Simulation summary

[a mean-field microkinetic model on r2SCAN+rVV10//rev-vdW-DF2 (worse than guessing on published processes)] thermal atomic layer deposition of NiSi from Ni(CO)4 followed by SiH3Cl on the mixed Ni/Si-terminated NiSi(111) surface, doses: 10 Pa for 2 s then 100 Pa for 10 s, with 5 s purges (remark: this model missed its lab check; growth from the precursor alone may be false; the model has no sink for the precursor's carbon, so any that stays limits growth; unlimited, CVD-like growth from an endless supply of gas, off the film's composition, with solid C favoured): net Ni growth per cycle (300 °C) = 0.97 atoms/nm², net Si growth per cycle (300 °C) = 0.00 atoms/nm², net Ni growth per cycle (400 °C) = 20 atoms/nm², net Si growth per cycle (400 °C) = 0.043 atoms/nm²